First-principles data

Ti5Si3O [P6_3/mcm]; PBEsol+DMFT; largest local d moment surviving at long times in the paramagnet 0.141 μB; largest unscreened (instantaneous) d-shell local moment 1.643 μB
scandium manganese fluoride (ScMnF5) [C2/c], neutral F-site vacancy (V_F) (site 1 of 3), 28-atom supercell; PBEsol+DMFT; largest local d moment surviving at long times in the paramagnet 4.916 μB; largest unscreened (instantaneous) d-shell local moment 4.925 μB
zirconium iron aluminum silicide (Zr3FeAl3Si2) [P-62m], (10-10) face, t_film = 5.7 Å; PBEsol+DMFT; largest local d moment surviving at long times in the paramagnet 0.227 μB; largest unscreened (instantaneous) d-shell local moment 1.698 μB; quasi-particle mass in units of the bare band mass 1.086
manganese ruthenium cobalt arsenide (Mn3Ru2CoAs3) [Amm2], (010) face, t_film = 16.5 Å; PBEsol+DMFT; largest local d moment surviving at long times in the paramagnet 3.776 μB; largest unscreened (instantaneous) d-shell local moment 3.882 μB
FePb2C6N6 [P-3]; PBEsol+DMFT; largest local d moment surviving at long times in the paramagnet 0.058 μB; largest unscreened (instantaneous) d-shell local moment 1.436 μB
manganese copper germanide (Mn5CuGe2) [Amm2]; PBEsol+DMFT; largest local d moment surviving at long times in the paramagnet 2.931 μB; largest unscreened (instantaneous) d-shell local moment 3.249 μB
scandium manganese germanide (ScMnGe) [I4/mmm], (001) face, t_film = 13.4 Å; PBEsol+DMFT; largest local d moment surviving at long times in the paramagnet 1.842 μB; largest unscreened (instantaneous) d-shell local moment 2.592 μB
Ti-Au-Cu compound TiAu2Cu [P4/mmm], Hg substitutional on Au (Hg_Au), 1/16 substitution; PBEsol+DMFT; largest local d moment surviving at long times in the paramagnet 0.516 μB; largest unscreened (instantaneous) d-shell local moment 1.706 μB
Ruddlesden–Popper Sr2LaMn2O7, neutral O-site vacancy (V_O) (site 1 of 3), 48-atom supercell; PBEsol+DMFT; largest local d moment surviving at long times in the paramagnet 3.907 μB; largest unscreened (instantaneous) d-shell local moment 4.021 μB
Sc-Ru-Ga compound ScRu2Ga2 [P4/mbm], (100) face, t_film = 3.5 Å; PBEsol+DMFT; largest local d moment surviving at long times in the paramagnet 0.093 μB; largest unscreened (instantaneous) d-shell local moment 1.443 μB; quasi-particle mass in units of the bare band mass 1.145
V-Fe-Pt compound V2FePt3 [Cmmm], (010) face, t_film = 17.0 Å; PBEsol+DMFT (remark: not the ground state); largest local d moment surviving at long times in the paramagnet 2.200 μB; largest unscreened (instantaneous) d-shell local moment 2.737 μB
sodium rhodium selenide (NaRhSe2) [R-3m]; PBEsol+DMFT; largest local d moment surviving at long times in the paramagnet 0.036 μB; largest unscreened (instantaneous) d-shell local moment 1.164 μB
CrSb3S8 [R-3m], sheet, 1 layer; PBEsol+DMFT; largest local d moment surviving at long times in the paramagnet 2.138 μB; largest unscreened (instantaneous) d-shell local moment 2.710 μB
W-Co-Ni-Cu compound W2CoNi4Cu [P4/mmm]; PBEsol+DMFT; largest local d moment surviving at long times in the paramagnet 0.297 μB; largest unscreened (instantaneous) d-shell local moment 1.485 μB; quasi-particle mass in units of the bare band mass 1.204
Ni4Zn [I4/m], (101) surface, 8.9 Å film; PBEsol+DMFT; largest local d moment surviving at long times in the paramagnet 0.539 μB; largest unscreened (instantaneous) d-shell local moment 1.011 μB; quasi-particle mass in units of the bare band mass 2.496
lanthanum palladium zinc oxide (La2PdZnO6) [R-3], neutral La-site vacancy (V_La), 30-atom supercell; PBEsol+DMFT; largest local d moment surviving at long times in the paramagnet 0.096 μB; largest unscreened (instantaneous) d-shell local moment 1.191 μB
calcium cobalt sodium nitride (Ca2CoNaN) [P4/mmm]; PBEsol+DMFT; largest local d moment surviving at long times in the paramagnet 0.284 μB; largest unscreened (instantaneous) d-shell local moment 1.410 μB; quasi-particle mass in units of the bare band mass 1.310
Fe-Rh-Pt compound FeRh2Pt [I-4m2]; PBEsol+DMFT; largest local d moment surviving at long times in the paramagnet 2.672 μB; largest unscreened (instantaneous) d-shell local moment 2.890 μB
ScZrTiAl [P4/nmm]; PBEsol+DMFT; largest local d moment surviving at long times in the paramagnet 0.176 μB; largest unscreened (instantaneous) d-shell local moment 1.647 μB; quasi-particle mass in units of the bare band mass 1.091
barium ruthenium nickel oxide (Ba3Ru2NiO9) [P-3m1], Mn substitutional on Ru (Mn_Ru), 1/4 substitution; PBEsol+DMFT (remark: not the ground state); largest local d moment surviving at long times in the paramagnet 2.943 μB; largest unscreened (instantaneous) d-shell local moment 3.169 μB
manganese aluminum silicide (MnAlSi) [I4mm]; PBEsol+DMFT; largest local d moment surviving at long times in the paramagnet 0.053 μB; largest unscreened (instantaneous) d-shell local moment 1.735 μB
D03 Fe3Ga [Fm-3m]; PBEsol+DMFT; largest local d moment surviving at long times in the paramagnet 2.352 μB; largest unscreened (instantaneous) d-shell local moment 2.629 μB
stannite-type Cu2HgGeS4, Pd substitutional on Cu (Pd_Cu), 1/8 substitution; PBEsol+DMFT; largest local d moment surviving at long times in the paramagnet 0.021 μB; largest unscreened (instantaneous) d-shell local moment 0.462 μB
Hf-Rh-Co-Ga compound HfRhCoGa [F-43m], (110) face, t_film = 4.3 Å; PBEsol+DMFT; largest local d moment surviving at long times in the paramagnet 0.147 μB; largest unscreened (instantaneous) d-shell local moment 1.424 μB; quasi-particle mass in units of the bare band mass 1.246